Relaxed structures from a DFT study of N on As's site at the As core of the 90° Shockley partial in GaAs (F-43m)

They can include metastable forms and reference structures, such as a clean host or a free molecule. Learned potentials proposed many of the starting structures, and made any amorphous part.

The defect in the dipole's cell (As287Ga288N, charge +2), relaxed in r2SCAN:
576
Lattice="19.6274 -19.6999 0.0151 21.968 19.6999 -0.0305 0 0 16.0337" pbc="T T T"
As 22.625 -13.537 0.005
Ga 17.997 -12.718 0.009
As 10.983 -10.264 0.021
As 17.969 -10.256 0.008
Ga 20.288 -9.436 0.007
As 20.326 -6.976 0.008
As 27.207 -6.992 0.001
Ga 22.645 -6.155 0.006
Ga 29.51 -6.209 0.009
Ga 8.601 -6.135 0.016
Ga 15.705 -6.148 0.003
As 8.507 -3.67 0.018
As 15.831 -3.687 0.002
As 22.773 -3.694 0.005
Ga 3.804 -2.878 0.009
Ga 18.194 -2.87 0.006
Ga 25.096 -2.868 -0.002
As 18.525 -0.423 0.005
Ga 1.107 0.417 0.004
As 21.142 2.872 -0.002
As 14.351 3.004 -0.002
Ga 23.476 3.706 -0.006
Ga 16.641 3.763 0
As 30.603 6.094 0.032
As 16.705 6.199 0.008
As 23.584 6.16 -0.001
Ga 32.941 6.945 -0.002
Ga 19.005 6.994 -0.001
Ga 25.915 6.968 0.002
As 12.131 9.427 -0.009
As 19.022 9.439 0.004
As 25.95 9.431 -0.001
Ga 28.277 10.247 0.009
Ga 14.404 10.275 -0.007
Ga 21.321 10.261 -0.005
As 14.365 12.739 0.021
As 21.278 12.716 -0.011
As 28.25 12.716 -0.007
Ga 16.676 13.463 -0.002
Ga 23.582 13.536 -0.015
As 23.462 15.994 -0.027
As 3.461 -0.421 0.057
Ga 7.895 0.424 0.071
Ga 30.586 3.609 0.086
Ga 13.901 0.62 0.248
As 32.45 -0.719 0.647
Ga 11.624 0.619 1.337
As 34.719 -0.643 1.726
Ga 12.178 -6.069 1.949
As 12.237 -3.58 1.865
As 28.795 -0.487 1.94
Ga 24.331 0.424 1.934
As 10.967 2.939 1.905
As 16.982 -16.825 2.001
Ga 19.285 -15.987 2.008
As 19.171 -13.536 2.009
As 26.044 -13.504 1.992
Ga 14.471 -12.757 2.011
Ga 21.475 -12.712 2.007
As 14.469 -10.272 2.008
As 21.443 -10.258 2.007
As 28.306 -10.258 1.995
Ga 30.613 -9.502 2.008
Ga 9.819 -9.407 2.029
Ga 16.802 -9.44 2.014
Ga 23.746 -9.432 2.007
As 30.61 -7.081 2.007
As 16.844 -6.969 2.021
As 23.779 -6.979 2.006
As 9.83 -6.912 2.017
Ga 19.181 -6.155 2.015
Ga 26.086 -6.174 2.002
As 5.017 -3.682 2.022
As 19.312 -3.692 2.021
As 26.226 -3.72 1.977
Ga 35.095 -3.063 2.01
Ga 21.654 -2.862 2.007
Ga 28.552 -2.942 1.977
Ga 14.678 -2.825 1.987
As 21.972 -0.412 1.986
Ga 17.486 0.432 2.026
Ga 39.264 0.423 1.954
As 4.237 2.871 1.998
As 17.712 2.884 2.006
As 24.637 2.869 1.988
Ga 34.161 3.545 1.988
Ga 20.024 3.704 2.004
Ga 27.013 3.659 1.995
Ga 6.488 3.76 1.963
Ga 13.213 3.831 1.979
As 27.09 6.129 2
As 34.105 6.051 1.987
As 13.266 6.249 2.005
As 20.127 6.157 2.005
Ga 29.439 6.93 2.041
Ga 8.701 7.014 1.954
Ga 15.565 7.021 2.001
Ga 22.438 6.984 2.004
As 22.472 9.442 2.002
As 29.464 9.419 2.015
As 15.559 9.465 2.002
Ga 17.865 10.243 2.006
Ga 24.788 10.262 2.001
As 17.826 12.687 2.006
As 24.759 12.725 1.994
Ga 20.109 13.524 1.99
Ga 27.078 13.553 1.999
As 19.954 15.977 1.95
Ga 22.249 16.806 1.962
As 21.96 19.267 1.969
Ga 32.898 -6.301 2.117
As 32.837 -3.882 2.126
Ga 7.339 -2.816 2.061
As 15.181 -0.404 2.069
Ga 4.633 0.426 2.055
As 31.723 2.719 2.114
As 7.023 -0.358 2.199
Ga 31.058 0.329 2.401
As 11.758 -0.371 3.674
Ga 11.17 -2.773 3.921
As 38.075 -0.438 3.903
Ga 27.658 0.391 3.901
Ga 35.689 0.405 3.865
Ga 9.856 3.81 3.938
As 20.436 -16.828 4.012
Ga 22.724 -15.991 4.015
As 15.678 -13.55 4.011
As 22.616 -13.543 4.013
Ga 18 -12.721 4.012
Ga 24.905 -12.72 4.009
As 10.985 -10.28 4.024
As 17.975 -10.262 4.013
As 24.865 -10.277 4.011
Ga 27.159 -9.48 4.003
Ga 13.307 -9.403 4.005
Ga 20.294 -9.44 4.012
As 20.335 -6.982 4.012
As 27.162 -7.049 4.008
As 13.328 -6.91 3.986
Ga 29.472 -6.346 4.012
Ga 22.651 -6.155 4.009
Ga 15.684 -6.118 4.022
Ga 8.671 -6.029 4.027
As 29.472 -3.933 3.996
As 36.226 -3.778 4.034
As 22.791 -3.7 3.999
As 15.784 -3.647 4.035
As 8.688 -3.515 4.03
Ga 3.77 -2.893 4.01
Ga 18.17 -2.851 4.023
Ga 25.117 -2.884 3.985
As 3.446 -0.433 4.012
As 25.357 -0.429 3.971
Ga 1.121 0.42 3.987
Ga 20.871 0.424 4.019
As 28.156 2.813 4.02
As 35.418 2.846 3.985
As 14.289 2.888 3.966
As 21.153 2.873 4.006
As 7.573 2.988 3.988
Ga 16.584 3.712 4.002
Ga 23.49 3.7 3.998
Ga 37.755 3.691 3.97
As 9.844 6.235 3.951
As 16.673 6.167 4.007
As 23.595 6.161 4.003
Ga 32.945 6.922 4.002
Ga 12.135 7.023 4.01
Ga 18.981 6.968 4.006
Ga 25.929 6.976 4.003
As 12.126 9.446 4.014
As 19.006 9.417 4.006
As 25.969 9.448 4.002
Ga 14.435 10.202 4.039
Ga 21.305 10.251 4.002
Ga 28.302 10.282 4.012
As 21.265 12.708 3.995
As 28.304 12.77 3.999
Ga 16.687 13.475 4.021
Ga 23.569 13.526 3.993
As 23.433 15.982 3.973
Ga 18.839 16.809 3.973
As 18.51 -0.402 4.069
Ga 14.061 0.423 4.061
Ga 30.584 3.57 4.116
As 30.605 6.065 4.063
As 14.418 12.627 4.084
Ga 31.681 -3.06 4.195
Ga 8.048 0.603 4.263
As 31.173 -0.658 4.746
Ga 10.318 0.608 5.354
As 28.874 -0.632 5.756
As 34.789 -0.492 5.92
Ga 39.248 0.417 5.918
As 10.943 2.927 5.919
As 16.96 -16.83 6.011
Ga 19.27 -15.997 6.016
As 19.161 -13.543 6.02
As 26.042 -13.505 6.026
Ga 14.511 -12.712 6.017
Ga 21.467 -12.722 6.02
As 21.433 -10.267 6.02
As 28.308 -10.259 6.008
As 14.489 -10.242 6.006
Ga 30.61 -9.484 6.035
Ga 9.82 -9.417 6.029
Ga 16.82 -9.428 6.015
Ga 23.734 -9.443 6.014
As 30.605 -7.057 6.043
As 16.86 -6.965 6.012
As 23.763 -6.994 6.016
As 9.83 -6.921 6.027
Ga 19.196 -6.151 6.015
Ga 26.069 -6.207 6.016
Ga 12.175 -6.071 6.009
As 26.148 -3.761 6.014
As 4.984 -3.707 6.012
As 19.336 -3.693 6.013
As 12.228 -3.576 6.006
Ga 28.448 -3.032 5.988
Ga 35.073 -2.955 6.022
Ga 21.684 -2.867 6.013
Ga 7.302 -2.84 6.013
As 21.987 -0.418 6.018
Ga 4.477 0.427 6.038
Ga 24.315 0.429 5.999
As 4.231 2.88 6.006
As 17.691 2.885 6.014
As 24.625 2.874 6.008
Ga 13.233 3.73 5.977
Ga 20.016 3.695 6.007
Ga 26.986 3.683 6
Ga 34.239 3.675 6.033
Ga 6.496 3.76 6.019
As 27.082 6.145 6.013
As 34.158 6.138 6.008
As 13.255 6.173 5.998
As 20.119 6.152 6.012
Ga 29.431 6.94 6.046
Ga 8.705 7.006 5.972
Ga 15.553 6.974 6.023
Ga 22.434 6.977 6.005
As 15.569 9.412 6.044
As 22.464 9.436 6.007
As 29.462 9.424 6.02
Ga 17.867 10.22 6.014
Ga 24.782 10.25 6.004
As 17.838 12.663 6.012
As 24.747 12.713 5.998
Ga 20.114 13.525 6.002
Ga 27.065 13.533 5.996
As 19.995 15.982 5.986
Ga 22.278 16.815 5.986
As 21.975 19.277 5.956
Ga 32.898 -6.287 6.098
Ga 14.642 -2.794 6.059
As 6.774 -0.418 6.099
Ga 17.333 0.438 6.07
As 31.913 2.802 6.149
As 32.86 -3.857 6.172
As 14.935 -0.34 6.198
Ga 32.562 0.424 6.446
As 10.188 -0.401 7.68
Ga 10.825 -2.8 7.92
As 25.524 -0.427 7.943
Ga 27.925 0.403 7.904
Ga 35.939 0.385 7.874
Ga 9.87 3.779 7.936
As 20.432 -16.829 8.022
Ga 22.722 -15.993 8.026
As 15.682 -13.538 8.026
As 22.623 -13.539 8.024
Ga 18.002 -12.712 8.027
Ga 24.904 -12.678 8.019
As 10.985 -10.27 8.038
As 17.973 -10.251 8.025
As 24.88 -10.237 8.02
Ga 13.316 -9.428 8.015
Ga 20.293 -9.433 8.024
Ga 27.183 -9.438 8.012
As 13.357 -6.951 7.993
As 20.332 -6.973 8.025
As 27.208 -6.993 8.023
Ga 22.653 -6.152 8.024
Ga 29.513 -6.209 8.046
Ga 8.599 -6.136 8.031
Ga 15.706 -6.147 8.019
As 29.576 -3.753 8.041
As 36.222 -3.805 8.008
As 8.503 -3.671 8.033
As 15.834 -3.687 8.016
As 22.796 -3.692 8.028
Ga 3.795 -2.88 8.032
Ga 18.198 -2.869 8.018
Ga 25.129 -2.87 8.03
As 18.526 -0.42 8.019
As 38.233 -0.445 7.957
Ga 1.104 0.416 8.025
Ga 20.857 0.425 8.004
As 28.193 2.842 7.986
As 35.447 2.816 8.02
As 7.624 2.887 8.002
As 21.143 2.873 8.013
As 14.35 3.006 8.017
Ga 23.478 3.705 8.009
Ga 37.757 3.704 8.002
Ga 16.638 3.769 8.022
As 9.838 6.208 7.97
As 16.699 6.207 8.036
As 23.583 6.16 8.013
Ga 32.943 6.937 8.017
Ga 12.137 6.986 8.001
Ga 19.002 6.995 8.019
Ga 25.916 6.966 8.017
As 12.132 9.414 8.01
As 19.017 9.44 8.025
As 25.948 9.429 8.013
Ga 28.277 10.244 8.022
Ga 21.316 10.265 8.014
As 21.275 12.721 8.011
As 28.248 12.714 8.007
Ga 16.686 13.457 8.009
Ga 23.579 13.537 8.005
As 23.45 15.995 8.002
Ga 18.841 16.79 7.999
As 3.457 -0.423 8.078
Ga 7.892 0.42 8.086
Ga 30.598 3.585 8.112
As 30.61 6.077 8.051
Ga 14.426 10.217 8.052
As 14.398 12.654 8.095
Ga 31.879 -3.024 8.28
Ga 13.9 0.621 8.266
As 32.45 -0.64 8.74
Ga 11.623 0.619 9.353
As 34.74 -0.643 9.743
As 12.237 -3.579 9.879
As 10.967 2.939 9.924
As 16.983 -16.824 10.026
Ga 19.286 -15.986 10.029
As 19.172 -13.535 10.028
As 26.045 -13.503 10.009
Ga 14.471 -12.756 10.032
Ga 21.476 -12.711 10.026
As 14.469 -10.271 10.026
As 21.444 -10.257 10.026
As 28.31 -10.255 10.012
Ga 30.617 -9.497 10.021
Ga 9.819 -9.407 10.044
Ga 16.803 -9.439 10.031
Ga 23.747 -9.431 10.028
As 30.614 -7.075 10.038
As 16.844 -6.969 10.037
As 23.78 -6.979 10.027
As 9.83 -6.912 10.031
Ga 19.182 -6.154 10.029
Ga 26.087 -6.173 10.025
Ga 12.178 -6.069 9.965
As 5.016 -3.682 10.04
As 19.313 -3.691 10.034
As 26.227 -3.719 10.043
Ga 35.101 -3.067 10.035
Ga 21.654 -2.861 10.019
Ga 14.678 -2.825 10
As 28.817 -0.487 9.982
As 21.978 -0.412 10.001
Ga 17.486 0.432 10.041
Ga 24.339 0.424 9.952
Ga 39.269 0.424 9.984
As 4.238 2.872 10.015
As 17.713 2.884 10.023
As 24.638 2.87 10.004
Ga 34.156 3.546 10.035
Ga 20.024 3.705 10.02
Ga 27.013 3.659 10.016
Ga 6.489 3.762 9.979
Ga 13.213 3.831 9.999
As 27.091 6.129 10.016
As 34.105 6.052 10.013
As 13.267 6.248 10.028
As 20.127 6.157 10.021
Ga 8.703 7.017 9.97
Ga 15.567 7.02 10.044
Ga 22.438 6.985 10.019
As 22.472 9.442 10.017
As 29.465 9.419 10.028
Ga 17.866 10.244 10.031
Ga 24.788 10.262 10.016
As 17.826 12.688 10.028
As 24.759 12.725 10.011
Ga 20.109 13.525 10.018
Ga 27.078 13.552 10.015
As 19.956 15.977 10.03
Ga 22.25 16.806 10.009
As 21.963 19.267 9.996
Ga 32.901 -6.284 10.149
Ga 28.552 -2.942 10.078
Ga 7.339 -2.816 10.077
As 15.18 -0.404 10.084
Ga 4.633 0.426 10.073
Ga 29.439 6.931 10.053
As 15.561 9.464 10.073
As 7.023 -0.358 10.217
As 31.717 2.721 10.172
As 32.851 -3.862 10.357
Ga 31.07 0.324 10.515
As 11.758 -0.371 11.691
Ga 11.171 -2.773 11.936
As 38.06 -0.437 11.926
Ga 27.665 0.392 11.932
Ga 35.661 0.364 11.902
As 20.442 -16.826 12.031
Ga 22.729 -15.987 12.033
As 15.674 -13.557 12.03
As 22.62 -13.541 12.031
Ga 17.996 -12.725 12.029
Ga 24.91 -12.716 12.028
As 10.984 -10.273 12.041
As 17.972 -10.265 12.03
As 24.872 -10.273 12.03
Ga 27.167 -9.474 12.022
Ga 13.307 -9.4 12.022
Ga 20.29 -9.442 12.029
As 20.33 -6.984 12.029
As 27.164 -7.045 12.029
As 13.327 -6.908 12.003
Ga 29.469 -6.336 12.044
Ga 22.645 -6.156 12.026
Ga 15.684 -6.118 12.038
Ga 8.672 -6.028 12.042
As 22.769 -3.7 12.021
As 15.781 -3.647 12.049
As 8.692 -3.515 12.045
Ga 3.779 -2.89 12.033
Ga 18.165 -2.852 12.035
Ga 25.086 -2.88 12.016
As 3.452 -0.431 12.033
As 25.358 -0.426 11.994
Ga 1.126 0.422 12.008
Ga 20.87 0.424 12.032
As 28.151 2.818 12.044
As 35.415 2.819 12.021
As 14.291 2.886 11.985
As 21.153 2.873 12.02
As 7.577 2.994 12.005
Ga 16.587 3.705 12.024
Ga 23.489 3.701 12.012
Ga 37.748 3.682 11.993
Ga 9.86 3.818 11.956
As 9.849 6.246 11.969
As 16.679 6.158 12.035
As 23.596 6.162 12.017
Ga 32.943 6.932 12.021
Ga 12.14 7.035 12.029
Ga 18.985 6.968 12.026
Ga 25.929 6.979 12.017
As 19.011 9.417 12.027
As 25.97 9.449 12.017
As 12.131 9.462 12.031
Ga 21.31 10.248 12.022
Ga 28.302 10.284 12.025
As 21.269 12.703 12.017
As 28.306 12.772 12.014
Ga 16.677 13.486 12.032
Ga 23.572 13.524 12.013
As 23.445 15.981 12.003
Ga 18.776 16.812 12.039
As 29.574 -3.932 12.077
As 36.137 -3.774 12.114
As 18.51 -0.404 12.082
Ga 14.062 0.422 12.078
Ga 30.569 3.604 12.141
As 30.598 6.088 12.085
Ga 14.418 10.267 12.096
As 14.387 12.718 12.164
Ga 8.05 0.608 12.278
Ga 31.837 -3.181 12.579
As 31.19 -0.728 12.872
Ga 10.322 0.612 13.374
As 28.856 -0.66 13.79
As 34.694 -0.571 13.923
Ga 39.243 0.415 13.931
As 10.945 2.932 13.935
As 16.965 -16.832 14.027
Ga 19.273 -15.997 14.032
As 19.16 -13.544 14.037
As 26.06 -13.486 14.043
Ga 14.511 -12.709 14.034
Ga 21.466 -12.722 14.037
As 21.431 -10.269 14.036
As 14.488 -10.241 14.023
As 28.345 -10.216 14.024
Ga 9.82 -9.411 14.046
Ga 16.818 -9.428 14.032
Ga 23.733 -9.446 14.03
As 16.857 -6.966 14.029
As 23.754 -6.999 14.033
As 9.83 -6.916 14.044
Ga 19.191 -6.153 14.032
Ga 26.058 -6.213 14.032
Ga 12.175 -6.069 14.026
As 26.124 -3.77 14.029
As 4.997 -3.707 14.03
As 19.32 -3.694 14.029
As 12.229 -3.575 14.023
Ga 28.422 -3.063 14
Ga 21.661 -2.866 14.029
Ga 7.311 -2.839 14.03
As 21.978 -0.417 14.032
Ga 24.303 0.436 14.013
As 4.242 2.889 14.023
As 17.696 2.875 14.031
As 24.619 2.879 14.025
Ga 13.235 3.733 13.994
Ga 20.018 3.693 14.023
Ga 26.978 3.691 14.019
Ga 34.237 3.686 14.048
Ga 6.507 3.774 14.036
As 20.124 6.15 14.028
As 34.158 6.147 14.025
As 13.257 6.177 14.015
As 27.078 6.151 14.03
Ga 8.725 7.039 13.989
Ga 15.553 6.981 14.039
Ga 22.438 6.975 14.022
As 22.47 9.433 14.024
As 29.459 9.437 14.038
Ga 17.871 10.23 14.031
Ga 24.787 10.249 14.021
As 17.829 12.671 14.028
As 24.752 12.711 14.015
Ga 20.109 13.519 14.019
Ga 27.07 13.533 14.013
As 19.988 15.976 14.004
Ga 22.272 16.819 14.004
As 21.972 19.279 13.973
Ga 30.656 -9.416 14.051
As 30.676 -6.964 14.056
Ga 32.897 -5.898 14.128
Ga 34.729 -3.094 14.057
Ga 14.642 -2.796 14.076
As 6.782 -0.416 14.116
Ga 4.486 0.435 14.055
Ga 17.335 0.431 14.086
Ga 29.423 6.958 14.064
As 15.571 9.424 14.06
N 32.869 -3.847 14.183
As 14.936 -0.342 14.214
As 31.905 2.842 14.162
Ga 32.539 0.482 14.49
As 10.19 -0.4 15.698
Ga 32.035 -3.171 15.93
Ga 10.828 -2.8 15.938
Ga 35.901 0.33 15.859
Ga 27.901 0.401 15.906
As 20.436 -16.828 16.037
Ga 22.725 -15.991 16.042
As 15.677 -13.548 16.04
Ga 24.907 -12.676 16.034
As 24.884 -10.235 16.034
Ga 13.316 -9.427 16.032
Ga 27.189 -9.435 16.026
As 13.356 -6.95 16.011
As 29.65 -3.76 15.987
As 36.129 -3.807 15.977
As 25.503 -0.425 15.955
As 38.212 -0.445 15.962
Ga 20.854 0.425 16.021
As 28.186 2.842 15.997
As 35.443 2.783 16.013
As 7.627 2.891 16.019
Ga 37.748 3.691 16.011
Ga 9.872 3.786 15.952
As 9.842 6.217 15.986
Ga 12.14 6.996 16.013
Ga 18.774 16.794 15.967
